First-principles data

An aluminum substitutional on germanium in monoclinic Si₂GeO₆ (C2) (1/4 substitution) was studied in GGA-PBE, where its substitution energy equals -1.3 eV.